DFT results

Task: estimate the r²SCAN result for YSc4GaN6 [P2/m] (+1.5% uniaxial strain along [100]).
Answer: longest distance from N to its first shell of neighbours 2.411 Å and mean transverse strain -0.276 %

Task: estimate the r²SCAN+D3(BJ) result for C7H13Cl2N [P2_12_12_1].
Answer: longest distance from N to its first shell of neighbours 1.060 Å

Task: estimate the r²SCAN result for Ti8C2N3 [C2/m] ((001) plane strained biaxially by +1.5%).
Answer: longest distance from N to its first shell of neighbours 2.118 Å and strain normal to the (001) plane -0.913 %

Q: What does r²SCAN give for RhN2 (rhodium pernitride) [Pnnm] (ε_[010] = +1.6%, uniaxial)?
A: The longest distance from N to its first shell of neighbours is 1.304 Å and the mean transverse strain is -0.228 %.

Q: What does r²SCAN+rVV10 give for InB3N2P2 [Pmm2]?
A: The longest distance from N to its first shell of neighbours is 1.682 Å.

Q: What does r²SCAN+D3(BJ) give for C12H14Cl4N4O2Pt [P-1]?
A: The longest distance from N to its first shell of neighbours is 1.029 Å.

Q: What does r²SCAN give for Sr3N2 (strontium nitride) [C2/m] (ε_[100] = -3%, uniaxial)?
A: The longest distance from N to its first shell of neighbours is 3.017 Å and the mean transverse strain is 1.283 %.

Task: estimate the r²SCAN+D3(BJ) result for C5H8F4N2O [C2/c] ((001) plane strained biaxially by +0.75%).
Answer: longest distance from N to its first shell of neighbours 1.464 Å

Q: What does r²SCAN give for Ga2BN3 [Imm2] (at p = 5 GPa)?
A: The longest distance from N to its first shell of neighbours is 1.929 Å and the change in volume is -2.020 %.

Task: estimate the r²SCAN result for Zr3AlN [Cmcm] (+1% uniaxial strain along [010]).
Answer: longest distance from N to its first shell of neighbours 2.303 Å and mean transverse strain -0.251 %

Q: What does HSE06+D3 give for C10H8N2 [P2_1/c] (ε_[001] = +2%, uniaxial)?
A: The longest distance from N to its first shell of neighbours is 1.169 Å.

Task: estimate the HSE result for Si2CN4 [Aea2] (ε_[010] = +0.5%, uniaxial).
Answer: longest distance from N to its first shell of neighbours 1.730 Å and mean transverse strain -0.219 %

Task: estimate the rVV10 result for C28H15N5 [P-1] (at p = 2 GPa).
Answer: longest distance from N to its first shell of neighbours 1.169 Å and change in volume -10.02 %

Q: What does GGA-PBEsol give for AlGa2N3 [Cmc2_1] (ε_[001] = -4.5%, uniaxial)?
A: The longest distance from N to its first shell of neighbours is 1.941 Å and the mean transverse strain is 1.039 %.

Q: What does HSE give for Ga5NPAs3 [Cm] (at 2 GPa)?
A: The longest distance from N to its first shell of neighbours is 2.140 Å and the change in volume is -2.160 %.

Q: What does HSE06+D3 give for C4H4N2O3 [P-1] (at p = 1.5 GPa)?
A: The longest distance from N to its first shell of neighbours is 1.035 Å and the change in volume is -6.460 %.

Task: estimate the r²SCAN result for TaNb3As2N2 [Cm] (at p = 1.5 GPa).
Answer: longest distance from N to its first shell of neighbours 2.366 Å and change in volume -0.663 %

Q: What does HSE give for ZnN6 [C2] ((010) plane strained biaxially by +0.8%)?
A: The longest distance from N to its first shell of neighbours is 1.222 Å and the strain normal to the (010) plane is -0.660 %.

Q: What does r²SCAN give for Ti5W3CN3 [Imm2] (at p = 2 GPa)?
A: The longest distance from N to its first shell of neighbours is 2.135 Å and the change in volume is -0.763 %.

Q: What does r²SCAN+D3(BJ) give for C16H4Cl4N4 [P-1] ((001) plane strained biaxially by +1%)?
A: The longest distance from N to its first shell of neighbours is 1.383 Å and the strain normal to the (001) plane is -1.576 %.

Q: What does r²SCAN give for beta-NaFeO2-type zinc germanium nitride (ε_[100] = +1.5%, uniaxial)?
A: The longest distance from N to its first shell of neighbours is 2.055 Å and the mean transverse strain is -0.366 %.

Task: estimate the r²SCAN+D3(BJ) result for C12H12N2Te2 [P-1] (at 4 GPa).
Answer: longest distance from N to its first shell of neighbours 1.335 Å and change in volume -16.96 %

Task: estimate the HSE06+D3 result for C12H8N2O4 [P-1].
Answer: longest distance from N to its first shell of neighbours 1.338 Å

Q: What does r²SCAN give for GaAl6NAs6 [Cm] (+2.4% uniaxial strain along [100])?
A: The longest distance from N to its first shell of neighbours is 2.179 Å and the mean transverse strain is -0.721 %.